CaMgAl4 in F-43m by AM05 → mean density of states in a window of roughly ±0.4 eV centred on E<sub>F</sub> 0.539 states/eV per atom
TaMnNi6 in P4/mmm by r²SCAN → mean density of states in a window of roughly ±0.4 eV centred on E<sub>F</sub> 0.558 states/eV per atom, spin polarization around the Fermi energy -13.55 %, max. atomic spin moment m<sub>s</sub> 3.835 Bohr magnetons